Computed values

amorphous Ti0.62(Si,Ge)0.38 contact to Si0.5Ge0.5 with Ge replaced by S in the film (sample 3, site 8, neighbours: 9 Ti) / a tunnelling model on HSE06 + spin-orbit coupling / log10 of the specific contact resistivity in Ω·cm² -8.78
(11-23) ruthenium grain boundary (form 2) containing an interstitial sulfur impurity at position 1 / r2SCAN (our DFT code, relaxing) / segregation energy per point defect -2.98 eV / volume expansion per unit boundary area 0.588 Å / specific resistance γR 0.7461 fΩ m²
Σ11(113) iridium boundary with its compressed lattice site occupied by Cl solute / PET-MAD (a learned potential) / segregation energy per point defect -1.37 eV / EGB -1.33 J/m2 / volume expansion per unit boundary area 1.49 Å
Si-site Ga at the junction of amorphous Ti0.33(Si,Ge)0.67 with Si0.5Ge0.5 (sample no. 3, layer 1, site no. 1, local environment: 1 Ge, 3 Si) / r2SCAN / ΔV (doped − undoped) 0.920 Å3 / E_res after dopant removal 0.00058 eV / absolute residual volume change after dopant removal 0.18 Å3
N hopping along O-Si⁴⁺-O at a Si(111)/SiO2 interface, model A (around 36: Si-O-Si 159° and 132°) / PET-MAD (a learned potential) / reaction energy of the hop 0.453 eV / energy barrier for the hop 1.20 eV
oxygen adsorbed on Re(0001) strained by +6.5% / the mean of r2SCAN and BEEF-vdW / adsorption energy of atomic oxygen at 1/4 monolayer coverage -3.92 eV / differential adsorption energy of oxygen on going from 1/4 to 1/2 monolayer -3.77 eV / O adsorption energy (θ = 1/2 → 1 ML) -3.26 eV / work function at 1/4 ML relative to the clean surface 0.10 eV / ν(O–surface) at 1/4 ML coverage 489 cm⁻¹ / energy cost of switching the first and second atomic layers with O on the surface 0.00 eV per atom
a Σ3(112) grain boundary in Rh with B in hole 1 / r2SCAN (VASP, on a learned potential's structure, coarse mesh) / segregation energy per point defect -0.936 eV / EGB 0.0839 J/m2
diffusion jump of B across Si(III)–O–Ge unit 5 (Ge in place of Si(IV), Si–O–Si angle of 137°) at the interface of SiO2 with (001)-oriented silicon in model B / PET-MAD (a learned potential) / reaction energy of the hop -0.918 eV / energy barrier for the hop 0.568 eV
(11-22) grain boundary of ruthenium whose interstitial holes 1 and 2 are both filled by C / PET-MAD (a learned potential) / segregation energy per point defect -0.362 eV / EGB 0.0451 J/m2 / volume expansion per unit boundary area 0.511 Å
oxygen on a monolayer of V on Ni(111) at +4.3% strain / BEEF-vdW (VASP) / adsorption energy of atomic oxygen at 1/4 monolayer coverage -4.94 eV / differential adsorption energy of oxygen on going from 1/4 to 1/2 monolayer -4.37 eV / O adsorption energy (θ = 1/2 → 1 ML) -3.14 eV
In for Si in plane 2 (site 1, with 1 Ti and 4 Si as neighbours) at a contact of amorphous Ti0.50Si0.50 on Si, sample 2 / a tunnelling model on r2SCAN (VASP, relaxed, spin orbit: False) / log10 of the specific contact resistivity in Ω·cm² -8.78
oxygen adsorbed on Pt(111) strained by +2% / r2SCAN (our DFT code, four layers) / adsorption energy of atomic oxygen at 1/4 monolayer coverage -1.44 eV / differential adsorption energy of oxygen on going from 1/4 to 1/2 monolayer -0.972 eV / O adsorption energy (θ = 1/2 → 1 ML) 0.146 eV / ν(O–surface) at 1/4 ML coverage 440 cm⁻¹
Sb_Si point defect with 4 Ti, 1 Ge and 1 Si neighbours in amorphous Ti0.50(Si,Ge)0.50 at its contact with the Si0.5Ge0.5 substrate (site 6 of sample 12) / r2SCAN (VASP, relaxed, force limit: 0.01) / segregation energy ΔE_seg vs. bulk -0.798 eV / change in n-type Schottky barrier height 0.0199 eV / ΔV (doped − undoped) 10.3 Å3
second atomic configuration of a Σ = 13 (510) boundary in copper / PET-MAD (a learned potential) / EGB 1.04 J/m2 / volume expansion per unit boundary area 0.318 Å
silicon contacted by amorphous Pt0.50Si0.50 (sample 2) with Sb in place of Si at site 4 of plane 2 (4 neighboring Si atoms) / a tunnelling model on HSE06 + spin-orbit coupling / log10 of the specific contact resistivity in Ω·cm² -8.89
Σ3(112) twin boundary in tungsten with silicon replacing the host atom at the small-volume site in a 2-fold supercell / PET-MAD (a learned potential) / segregation energy per point defect -0.572 eV / EGB 0.364 J/m2 / volume expansion per unit boundary area 0.590 Å
O* on the Re(0001)-supported Pt monolayer with +1.5% applied strain / PET-MAD (a learned potential) / adsorption energy of atomic oxygen at 1/4 monolayer coverage -1.63 eV / differential adsorption energy of oxygen on going from 1/4 to 1/2 monolayer -1.02 eV / O adsorption energy (θ = 1/2 → 1 ML) 0.104 eV / ν(O–surface) at 1/4 ML coverage 398 cm⁻¹
oxygen diffusion via O–Si⁴⁺–O around site 123 of amorphous SiO2 model A (Si–O–Si bond angles of 155° and 147°) / HSE06 / reaction energy of the hop 0.018 eV / energy barrier for the hop 1.91 eV
COF2 leaving H2(H3SiO)Si-OCF3 / ωB97M-V (PySCF, def2-TZVPD) / E_act 1.378 eV / E_rxn -0.025 eV
oxygen on Be(0001) at +6.5% strain / PET-MAD (a learned potential) / adsorption energy of atomic oxygen at 1/4 monolayer coverage -5.09 eV / differential adsorption energy of oxygen on going from 1/4 to 1/2 monolayer -5.52 eV / O adsorption energy (θ = 1/2 → 1 ML) -5.89 eV / ν(O–surface) at 1/4 ML coverage 272 cm⁻¹
P for Si in plane 1 (site 3, with 2 Ti, 1 Ge and 2 Si as neighbours) at a contact of amorphous Ti0.62(Si,Ge)0.38 on Si0.5Ge0.5, sample 1 / r2SCAN (VASP, relaxed, force limit: 0.01) / segregation energy ΔE_seg vs. bulk -1.22 eV / change in n-type Schottky barrier height -0.188 eV / ΔV (doped − undoped) -1.87 Å3
a Σ5(310) grain boundary in Ir with B in hole 1 and C in hole 2 / r2SCAN (our DFT code, relaxing) / segregation energy per point defect -1.57 eV / volume expansion per unit boundary area 0.698 Å / specific resistance γR 0.8161 fΩ m²
O2 on an adsorbate-free gold monolayer supported on tantalum (110) at a strain of +6.5% / PET-MAD (a learned potential) / activation barrier for dissociation of O2 0.00 eV / O2 adsorption energy (dissociative) -2.31 eV
oxygen on a monolayer of Pt on Cu on Pd(111) at +0.5% strain / PET-MAD (a learned potential) / adsorption energy of atomic oxygen at 1/4 monolayer coverage -1.88 eV / differential adsorption energy of oxygen on going from 1/4 to 1/2 monolayer -1.07 eV / O adsorption energy (θ = 1/2 → 1 ML) 0.0536 eV / ν(O–surface) at 1/4 ML coverage 458 cm⁻¹
O adsorbed on monolayer Al on Cu/Re(0001) / HSE06 (our DFT code) / adsorption energy of atomic oxygen at 1/4 monolayer coverage -4.29 eV / differential adsorption energy of oxygen on going from 1/4 to 1/2 monolayer -4.21 eV / O adsorption energy (θ = 1/2 → 1 ML) -5.12 eV / work function at 1/4 ML relative to the clean surface 0.51 eV
a Σ5(210) grain boundary in Cu with O in hole 1 and S for its roomy atom and S for its tight atom / PET-MAD (a learned potential) / segregation energy per point defect -0.453 eV / EGB -0.553 J/m2 / volume expansion per unit boundary area 3.14 Å
oxygen on Ru(0001) at +2% strain, after 10 L of O2 at 450 K / kinetic Monte Carlo on PET-MAD (a learned potential) / O coverage 0.72 ML
copper Σ5(310) boundary with an interstitial sulfur impurity at site #3 / r2SCAN (our DFT code, on a learned potential's structure) / specific resistance γR 0.8011 fΩ m²
a Σ17(334) grain boundary in Mo with its roomy atom taken out / PET-MAD (a learned potential) / segregation energy per point defect -2.60 eV / volume expansion per unit boundary area 0.191 Å
insertion SiF2 + Cl3Si–PH2 → Cl3Si–SiF2–PH2 / OrbMol (a learned potential, on PBE0 structures) / complex binding energy 7.73 kJ mol⁻¹ / barrier to insertion 123.89 kJ mol⁻¹ / energy of reaction -104.81 kJ mol⁻¹
Σ13(510) grain boundary in Cu (second structure) with substitutional C at the tight site / PET-MAD (a learned potential) / segregation energy per point defect -0.778 eV / volume expansion per unit boundary area 0.372 Å
O-doped Mo Σ9(114) grain boundary (O replacing Mo at the open site) / LDA (Quantum ESPRESSO, on a learned potential's structure) / segregation energy per point defect -2.47 eV / EGB 0.196 J/m2